Calculated properties

With DD-PBE0 on HSE06 geometries, we obtain for the N-N pair (N_O–N_O) in magnesium oxide MgO (Fm-3m, no. 225) (charge +2, spin 1, about D2h symmetry, nucleus: O with 6 Mg at 2.09 to 2.17 Å, 2.72 Å from the atom with the most spin, mean of 4 alike) an a_iso(¹⁷O) of 1.88 MHz, a ¹⁷O dipolar hyperfine coupling T (A∥ = a_iso + 2T) of -1.35 MHz, an eQV_zz/h at the ¹⁷O nucleus of 1.20 MHz and a ∫(ρ↑ − ρ↓) dV over the atom's Voronoi cell of 0.013 electrons.
With r2SCAN+rVV10, we obtain for SiH2(NEt2)2 adsorbed on amorphous Al2O3 with 7.2 F per nm² (coverage 0.45 per nm², intact) (remark: one small patch, and a learned potential made the glass; the surface is metastable, as it has a lower form) a surface distortion energy of 1.01 eV, a deformation energy of the adsorbate of 0.52 eV, a ΔE_int of the deformed adsorbate and slab of -3.41 eV and a change in nonlocal dispersion energy on adsorption of -0.54 eV.
With LAK on r2SCAN geometries, we obtain for CdTe (F-43m) with Li replacing 1.56% of the Cd atoms (2.3×10²⁰ cm⁻³) (periodic array of neutral dopants, at the undoped r2SCAN+rVV10 lattice, no spin-orbit coupling) (remark: the same calculation in HSE06 missed its lab check) a calculated hole-induced band gap change in the pristine host (jellium model, equal carrier density) of 0.003 eV, an increase in the optical gap ΔEg,opt (undoped host, equal hole density in jellium) of 0.167 eV, a hole optical mass in the jellium-doped pure host at equal carrier density of 0.605 m_e and an unscreened plasma energy of the pristine host with as many holes and a uniform compensating background charge of 0.717 eV.
With r2SCAN+rVV10//rev-vdW-DF2, we obtain for the reaction NH3* → NH2* + H* on Ru(10-15) precovered with 1.8 PhEt per nm² (1.69 nm² cell, PhEt: ethylbenzene) (remark: the same calculation in rev-vdW-DF2 missed its lab check on clean surfaces' barriers) an Ea from the adsorbed reactant of 1.08 eV and an Ea,rev (from separately adsorbed products) of 1.94 eV.
Calculations on an In atom (bonded to 2 C and Cl, and to O of the surface) of intact adsorbed InMe2Cl on α-cristobalite SiO2(101) with 4.9 single silanols per nm² (coverage 0.61 per nm²) with PBEsol ΔSCF on r2SCAN+rVV10 geometries (remark: its lab check passed, but had no case like this; its calibration, in a metal, may not carry over) yield a binding energy Eb of the indium 3d5/2 level with respect to the vacuum level of the surface without adsorbates (calibrated to one measured line) of 450.57 eV.
Calculations on Pb-substituted perovskite BaTiO3 (2 Pb on Ba sites per 8 formula units) (one quasi-random cell, stress-free, space group Cm, pseudocubic axes a ≤ b ≤ c, single domain at 0 K and fixed strain) with r2SCAN+rVV10 with PBEsol's Born charges and ε∞ (remark: this method missed its lab check; the cell is polar, so this may be a frozen ferroelectric's response) yield a minimum eigenvalue of the total (electronic + ionic) dielectric tensor of 30.5, a second-largest eigenvalue of the total (electronic + ionic) dielectric tensor of 143 and a static relative permittivity εr (maximum principal value) of 185.
Calculations on a Zn atom (bonded to 5 O; to 4 O without the defect; 2.54 Å from the defect) at an O vacancy holding two H (charge +2; as one H on metal and a hydroxyl; the missing O was bonded to 3 In and 1 Zn; nearest metals Zn at 1.7 Å, In at 2.0 Å, In at 2.6 Å, In at 3.0 Å and In at 3.6 Å) in amorphous InZnO_x (In/Zn = 1/3) with LAK on r2SCAN geometries (remark: such values missed their lab check; a learned potential made the glass) yield a C_Q(⁶⁷Zn) of -29.8 MHz.
Calculations on an O atom (neighbours Ga at 1.84 Å (which has 4 O), Ga at 1.93 Å (5 O), Zn at 1.97 Å (4 O)) in amorphous GaZnO_x (Ga/Zn = 5/1) (defect-free, quenched sample 4, 1 eV broadening, energy scale calibrated to ZnO's measured peak) with r2SCAN with a full core hole (remark: not checked against measurements; a learned potential made the glass) yield a σ_peak (O K-edge absorption, 1st of 5 peaks) of 1.15 Mb, an O K-edge XANES peak height (absolute cross section, 2nd of 5 peaks) of 1.09 Mb, a photoabsorption cross-section σ at the 3rd of 5 O K-edge peaks of 0.91 Mb, an O K-edge absorption cross section at the 4th of 5 peaks of 0.56 Mb and an O K-edge absorption cross section at the 5th of 5 peaks of 0.40 Mb.
Calculations on the Si-O pair (Si_B–O_N) in h-BN (at the measured lattice, charge -1, spin 1/2, about C1 symmetry, nucleus: B with 3 N at 1.52 to 1.53 Å, 2.16 Å from the atom with the most spin) with r2SCAN on HSE06 geometries (remark: this charge is never the stable one) yield an e²qQ/h for ¹¹B of 0.50 MHz and a ∫(ρ↑ − ρ↓) dV over the atom's Voronoi cell of 0.126 electrons.
Calculations on a single Pt adatom at a close-packed step of Au(100) with r2SCAN+rVV10 (remark: the adatom is metastable, as it's lower once it enters or rearranges the surface) yield a first-neighbour Au distance at the step foot of 2.63 Å, a Bader net atomic charge at the bottom of the step of -0.15 e and a magnitude of the Hirshfeld spin moment at the step's foot of 0.00 μ_B.
Calculations on a Zr atom (in C7H12NZr; bonded to H, N and 5 C, and to 2 O of the surface) of the adsorbed product of the step O-Zr(C5H5)(NMe2)2* → O-ZrH(C5H5)(NMe2)* + MeN=CH2 (earlier: ZrCp(NMe2)3 binds at O-H and loses NMe2 as HNMe2) on hydroxylated m-ZrO2(-111) at a bridging OH coverage of 4.5 nm⁻² (coverage 0.75 per nm²) with HSE06 ΔSCF on r2SCAN+rVV10 geometries (remark: its lab check passed, but had no case like this; the product may have lower forms; less sure for a transition metal in a compound) yield a ΔBE(Zr 3d5/2) vs. the substrate peak of -0.77 eV.
With r2SCAN+rVV10, we obtain for the band of the Ge-H stretch of GeH2 bonded to Ge (the lower in wavenumber of 2 such; one mode per cell) at the reacting site after the step Ge2H6(g) → Ge2H5* + H* (at the two atoms of one dimer (bare Si and bare Ge)) on clean Si(001)-2×1 (2.4 nm² cell) (remark: the product may have lower forms) a ⟨d⟩ of the stretching bonds of 1.533 Å and a Cartesian force constant of the bonded pair projected onto the bond axis of 15.6 eV/Å².
With RPBE on r2SCAN geometries, we obtain for Ti solute in niobium nitride NbN (P-6m2, no. 187) (rich limits set by the pure elements or spontaneous vacancies, ignoring other compounds) (remark: the same calculation in r2SCAN missed its lab check) an equilibrium Ea for Nb-vacancy-assisted diffusion from the ground-state site, Nb-rich of 5.71 eV and an activation energy for Nb-vacancy-mediated diffusion at equilibrium under N-rich conditions, referenced to the most stable site of 3.80 eV.
With transition-state theory on HSE06-D3(BJ)//r2SCAN+rVV10, we obtain for the reaction Si2H6(g) → SiH3* + SiH3* (dissociative adsorption; SiH3 goes to the Ga atom and SiH3 to the P atom) at the two atoms of one dimer (bare Ga and bare P) on clean mixed-dimer GaP(001)-2×4 (2.36 nm² cell) (remark: r2SCAN+rVV10 missed its lab check on barriers; the path's product lies well above the lowest) a log10 of the gas-surface reaction rate per available site (s⁻¹) at a reactant partial pressure of 1 Torr and 400 °C of -1.2, a log10 of the gas-surface reaction rate per available site (s⁻¹) at a reactant partial pressure of 1 Torr and 550 °C of -0.6, a log10 of the gas-surface reaction rate per available site (s⁻¹) at a reactant partial pressure of 1 Torr and 700 °C of -0.1, a decadic logarithm of the unimolecular rate constant (s⁻¹) for reaction of the adsorbed complex at 400 °C of 5.0, a decadic logarithm of the unimolecular rate constant (s⁻¹) for reaction of the adsorbed complex at 550 °C of 6.2 and a decadic logarithm of the unimolecular rate constant (s⁻¹) for reaction of the adsorbed complex at 700 °C of 7.1.
With r2SCAN+rVV10, we obtain for the reaction N-Zr(NMe2)3* + NH3 + NH3 → N-Zr(NH2)(NMe2)2* + HNMe2 + NH3 (co-reactant's ligand exchange; following N-H* + Zr(NMe2)4 → N-Zr(NMe2)3* + HNMe2; the grafted Zr is bonded to one NH and one NH2 of the surface) on β-Si3N4(0001) terminated with 6.0 NH2 and 6.0 NH groups per nm² (1.50 nm² cell) a highest occupied level of the slab relative to the vacuum level after the reaction and removal of any gaseous product of -4.31 eV, an energy of the slab's lowest unoccupied state relative to the vacuum level after reaction and removal of any gas-phase product of -0.72 eV and a shift in the cell's dipole toward the vacuum after the step and purge of any gaseous product, referenced to the pre-step surface of 0.46 e Å.
Calculations on polar o-ZrO2 co-doped with cation-site Sc (6.25%) and anion-site H (3.12%) (stress-free, one quasi-random Zr30Sc2O62H2 cell, single domain, axis 1 the long one and 3 along the polarization as counted from fluorite) with DFT-LDA (remark: not checked against measurements) yield a d33 of -3.1 pm/V, a d31 of -0.5 pm/V, a d32 of -2.9 pm/V, a d15 of -1.9 pm/V, a d24 of 8.4 pm/V and a thin-film piezoelectric coefficient d33,f along c, substrate-clamped of -4.32 pm/V.
With RPBE, we obtain for Li segregated to the coincidence interface between Cu(111) and Ru(0001) (one solute atom per 0.72 nm², matched at 13:12 surface cells, rotated by 16.1°, Ru strained by -2.7% and -2.7%) (remark: not checked against measurements; an idealized interface, with no sites tried inside the Ru) a solute binding energy at the most stable site relative to a substitutional site in bulk Cu, negative if bound of -0.11 eV.
With PBEsol on r2SCAN geometries, we obtain for interstitial Mn in Hf (P63/mmc) (remark: not checked against measurements) a heat of solution of Mn from bulk manganese of 1.83 eV.
With LAK on r2SCAN geometries, we obtain for a Zn atom (with a share of the trapped electrons; neighbours O at 1.96, 2.07 and 2.16 Å; nearest metal Ga at 2.42 Å; 1.78 Å from the defect) at an O vacancy with one H 2.2 Å away (charge -1; as H on metal; the missing O was bonded to 1 In, 1 Ga and 2 Zn; the metals nearest to the vacant site are Ga at 1.7 Å, Zn at 1.8 Å, Zn at 2.3 Å, In at 2.4 Å and Zn at 2.9 Å) in amorphous InGaZnO4 (cooled at 3 K/ps) (remark: such values missed their lab check; a learned potential made the glass; metals trap two of the electrons, and in HSE06 such forms are almost never as stable as charge +1) a C_Q(⁶⁷Zn) of 24.1 MHz and a quadrupolar asymmetry of 0.74.
With PBEsol at r2SCAN's lattice, we obtain for Na on Ga's site in wurtzite GaN (P63mc) (charge 0, Cs but nearly C3v symmetry, local vibrational mode: the highest of 4, mainly a stretch of N-Na, in a phonon gap) (remark: its lab check passed, but had no case like this) a harmonic frequency ω of 474 cm⁻¹.
With ωB97M-V/SMD//B3LYP-D4, we obtain for the aqueous SiF3-OSi(OH)3 + HF2⁻ reaction (Si–O cleavage, SiO2 cluster model) (6 further explicit waters, etchant at 1 mol/L, associative path) (remark: this method missed its lab check) an electronic energy of the reactant complex relative to the isolated reactants of -50.1 kJ/mol, a TS1 electronic energy relative to the free reactants (Si-F bond forms) of -46.0 kJ/mol, an electronic energy of INT1 (adduct) relative to the isolated reactants of -92.0 kJ/mol, an electronic energy of the second transition state relative to the separated reactants, Si-F forms and H transfer of -73.6 kJ/mol, an INT2 (adduct) electronic energy relative to infinitely separated reactants of -120.8 kJ/mol and a ΔEel of the H-transfer transition state TS3 vs. separated reactants of -116.8 kJ/mol.
With LDA on r2SCAN+rVV10 geometries, we obtain for the 6-cation-layer free-standing (001) slab of α-PbO2-structured GeO2 (Pbcn) (indexed on a 4.3 × 5.3 × 4.8 Å cell, 2×1 cell, with 5 H2O taken up on each face per 46 Å² cell) (remark: not checked against measurements; some molecules are loosely bound and turn easily; sensitive to the arrangement of H) an absolute vacuum-level difference between the two surfaces of 0.00 eV.
With CCSD(T)//ωB97X-D3(BJ), we obtain for the gas-phase dissociative ionization e⁻ + Sc(NMe2)2(OH) → Sc(NMe2)(OH)⁺ + NMe2 + 2 e⁻ (remark: not checked against measurements) a minimum energy thermochemically required for the reaction at 0 K of 9.49 eV.
With hybrid DFT (HSE06), we obtain for La on Hf's site next to Y on Hf's site in monoclinic HfO2 (P21/c) (charge -1, spin 1/2, about C1 symmetry, nucleus: Hf with 7 O at 2.03 to 2.30 Å, 4.0 Å from the atom with the most spin) (remark: this charge is never the stable one; the isotropic part lacks core polarization) an isotropic hyperfine coupling constant of ¹⁷⁷Hf of 7.58 MHz and an axial part (A∥ − A_iso)/2 of the ¹⁷⁷Hf hyperfine tensor of 3.33 MHz.